Simulation summary

GGA-PBE run on In2AlNAs2 in P3m1 finished: formation energy = -0.05 eV/atom
PET-MAD-S 1.6+D3(BJ) (machine-learned potential) run on BiSbTe3 in R3m finished: formation energy = -0.22 eV/atom